Calculated properties

formula & space group & system & theory & remark & result \\
\hline
Hf$_{2}$TiS$_{6}$ & C2/m, #12 & two-dimensional structure, 2 monolayers & hybrid DFT (HSE06) & - & ionization potential (IP) 6.7 eV \\
Pb$_{3}$Sn$_{2}$S$_{4}$Se & Cm, #8 & Bi-on-Sn substitution (Bi$_\text{Sn}$) (next to 3 S and 3 Se), 1 in every 6 substituted & DFT (PBE) & - & substitution energy 0.7 eV \\
TaNbAsP & Pc & Hf substituting for Nb, 1 in 8 & DFT (PBE) & - & substitution energy -0.3 eV \\
Li$_{2}$SiO$_{3}$ & Cmc2$_{1}$, #36 & neutral Li vacancy defect (Vac$_\text{Li}$), vs. pure elements, 48 atoms/cell & LAK & doubtful: it includes the strain energy of another functional's geometry & formation energy 5.7 eV \\
(001)-oriented MnP-type PtGe surface & Pnma, #62 & 9.1 Å thick & DFT (r2SCAN) & - & specific surface energy 1.2 J/m^2 \\
W$_{2}$S$_{3}$Te & P3m1, #156 & neutral W antisite on the Te site (W$_\text{Te}$), vs. pure elements, 24 atoms/cell & rev-vdW-DF2 & - & formation energy 4.2 eV \\
SnSi$_{5}$C$_{6}$ & Cm, #8 & - & mBJ & - & calculated E$_{g}$ 1.8 eV \\
ThO$_{2}$ & I4/mmm, #139 & F-on-O substitution (F$_\text{O}$), doped at 1 in 16, biaxially strained by -2% in the (001) plane & r2SCAN+D3(BJ)-ATM & - & total magnetic moment per cell 1 μB; maximum site-projected spin moment 0.040 μB \\
Nb$_{4}$TaVC$_{2}$N$_{4}$ & Cm, #8 & - & revTPSS & doubtful: it includes the strain energy of another functional's geometry & E$_{mix}$ (ref. Nb$_{2}$VCN$_{2}$ and Nb$_{2}$TaCN$_{2}$, both Amm2) 1.669 meV per atom \\
C15 NbCr2 & Fd-3m & W substituting for Nb, 1 in 8 & PET-OMAD-S (machine-learned potential) & - & substitution energy 0.2 eV \\
GaAlSeS$_{2}$ & Cm, #8 & - & PET-OMAD-S (machine-learned potential) & - & volume 20 Å^3/atom \\
NbW$_{2}$SiGe$_{5}$ & Cm, #8 & - & DFT (PBEsol) & - & electronic density of states near the Fermi level (within about 0.2 eV) 0.315 states/eV per atom \\